| formula | space group | theory | remark | result |
|---|---|---|---|---|
| 2D heterostructure W<sub>0.75</sub>Mo<sub>0.25</sub>Se<sub>2</sub>/InSe | - | HSE06 with r²SCAN's spin-orbit shift | - | calculated E<sub>g</sub>(InSe) 2.39 eV; calculated E<sub>g</sub>(W0.75Mo0.25Se2) 1.74 eV |
| amorphous Sc0.7Er0.3O1.5 on GaN | - | dielectric-dependent PBE0 | a learned potential made the glass; 4f levels left out | calculated electronic band gap of the insulating layer 5.86 eV |
| Fm-3m HfC(100) grown on F-43m CuI(110) | - | r²SCAN+rVV10 | this method failed a lab check: work of separation | W<sub>sep</sub> 0.873 J m-2 |
| Fddd TiGe<sub>2</sub>(010) grown on P4<sub>2</sub>/mnm FeGa<sub>3</sub>(111), fit 2 | - | r²SCAN+rVV10 | - | d<sub>min</sub> (film–substrate) 2.38 Å; interface dipole potential 0.297 eV |
| MgO(110) covered by Ir(111) | - | r²SCAN+rVV10 with HSE06 band edges | - | φ<sub>Bn</sub> 3.37 eV |
| Yb3Ge5 on InP(001) | - | r²SCAN with HSE06 band edges | this method failed a lab check: a barrier's change between two contacts on one III–V crystal; this method failed a lab check: a barrier's change between two nitrides or other such compounds on Si or Ge | φ<sub>Bn</sub> -0.243 eV; φ<sub>Bp</sub> 1.58 eV |
| I4/mmm TiH<sub>2</sub>(112) grown on Pnma YF<sub>3</sub>(010) | - | r²SCAN+rVV10 | this method failed a lab check: work of separation | W<sub>sep</sub> 0.961 J m-2 |
| Fd-3m Ge(110) on P21/c La2Si2O7(011) | - | r²SCAN+rVV10 with HSE06 band edges | - | VBO (Ge relative to La<sub>2</sub>Si<sub>2</sub>O<sub>7</sub>) 3.07 eV; CBO (Ge relative to La<sub>2</sub>Si<sub>2</sub>O<sub>7</sub>) -3.21 eV |
| P4/nmm NaMgAs(001) grown on P4<sub>2</sub>/nmc ZrO<sub>2</sub>(100), fit 2 | - | r²SCAN+rVV10 | - | W<sub>sep</sub> 0.757 J m-2; d<sub>min</sub> (film–substrate) 2.16 Å; interface dipole potential -0.639 eV |
| Fm-3m Cu(100) grown on Fm-3m BaTe(100) | - | r²SCAN+rVV10 | this method failed a lab check: work of separation | W<sub>sep</sub> 1.01 J m-2 |
| Co<sub>3</sub>Si | Fm-3m | DFT (r2SCAN) | - | heat of formation -0.2 eV per atom |
| C2/m HgCdO2(100) on I41/amd YVO4(100) | - | r²SCAN+rVV10 | - | W<sub>sep</sub> 1.14 J m-2; d<sub>min</sub> (film–substrate) 2.35 Å; interface dipole potential -0.828 eV |
| YZr<sub>4</sub>N<sub>4</sub> | I4/m | DFT (r2SCAN) | - | net magnetization 0.0 Bohr magnetons per atom |
| Fm-3m Ag(111) on P6422 TaSi2(0001), fit 3 | - | r²SCAN+rVV10 | - | W<sub>sep</sub> 2.27 J m-2; d<sub>min</sub> (film–substrate) 2.52 Å; work function of Ag minus that of TaSi<sub>2</sub> 0.234 eV |
| R-3 MgPdF<sub>6</sub>(0001) covered by P6<sub>3</sub>/mmc WS<sub>2</sub>(0001), fit 2 | - | r²SCAN+rVV10 with HSE06 band edges | - | VBO (WS<sub>2</sub> relative to MgPdF<sub>6</sub>) 3.41 eV; CBO (WS<sub>2</sub> relative to MgPdF<sub>6</sub>) 0.677 eV |
| Zr3Sn on amorphous HfSiO4 | - | DFT (r2SCAN) | a learned potential made the glass; this method failed a lab check: effective work function on HfO₂ | effective work function 4.03 eV |
| I-42d SiO<sub>2</sub>(001) grown on I-42m Ag<sub>2</sub>BaGeS<sub>4</sub>(001) | - | r²SCAN+rVV10 | - | W<sub>sep</sub> 1.44 J m-2; d<sub>min</sub> (film–substrate) 2.17 Å; interface dipole potential 4.57 eV |
| Pbca PdS2(001) on Fm-3m NaCl(100) | - | r²SCAN+rVV10 with HSE06 band edges | - | VBO (PdS<sub>2</sub> relative to NaCl) 2.43 eV; CBO (PdS<sub>2</sub> relative to NaCl) -3.35 eV |
| Fm-3m Cu(100) grown on I-42m Ag<sub>2</sub>ZnSnS<sub>4</sub>(001) | - | r²SCAN+rVV10 | this method failed a lab check: work of separation | W<sub>sep</sub> 1.47 J m-2 |
| F-43m AlAs(110) covered by I4<sub>1</sub>/amd ScVO<sub>4</sub>(101) | - | r²SCAN+rVV10 with HSE06 band edges | - | VBO (ScVO<sub>4</sub> relative to AlAs) -3.31 eV; CBO (ScVO<sub>4</sub> relative to AlAs) -1.15 eV |
| Fm-3m CaF<sub>2</sub>(111) grown on P6<sub>3</sub>/mmc GaSe(0001) | - | r²SCAN+rVV10 | - | W<sub>sep</sub> 0.311 J m-2; d<sub>min</sub> (film–substrate) 3.36 Å; interface dipole potential 0.361 eV |
| P6<sub>3</sub>/mmc MnSb(10-11) contact on P4/nmm PrOBr(001) | - | r²SCAN+rVV10 with HSE06 band edges | this method failed a lab check: a barrier's change between two metals on one substrate; 4f levels left out | φ<sub>Bn</sub> 0.976 eV; φ<sub>Bp</sub> 4.40 eV |
| P4<sub>1</sub>2<sub>1</sub>2 SiO<sub>2</sub>(101) covered by Pnna SnWO<sub>4</sub>(010) | - | r²SCAN+rVV10 with HSE06 band edges | - | VBO (SnWO<sub>4</sub> relative to SiO<sub>2</sub>) 3.22 eV; CBO (SnWO<sub>4</sub> relative to SiO<sub>2</sub>) -2.56 eV |
| Bi<sub>4</sub>Se<sub>3</sub>S<sub>3</sub> (001) surface | Pmc2<sub>1</sub> | r²SCAN+D4 | - | surface energy σ 0.2 J m-2 |